First-principles data

Al2Mg [P-3m1, #164], (10-11) face, 7.6 Å thick film | GGA-PBEsol | density of states within about 0.2 eV of the Fermi level: 0.430 states/eV per atom
SSeW [P-3m1, #164], isolated sheet, 2 monolayers | GGA-PBEsol | hole mass (harmonic mean over directions): 0.698 m_e